ordered Sn0.5Si0.25Ge0.25O2 in Immm by r2SCAN meta-GGA (remark: doubtful: it includes the strain energy of another functional's geometry) -> energy of mixing ΔE_mix (reference states: SnGeO4 and SnSiO4, both in space group Cmmm) 3.820 meV/atom